Calculated properties

compound	space group	case	functional	magnetic moment (q = +2) [μB]	magnetic moment (q = +1) [μB]	magnetic moment (q = -2) [μB]
diamond cubic Si	Fd-3m	Pt on Si's site next to S on Si's site	HSE06 hybrid DFT	0	1	0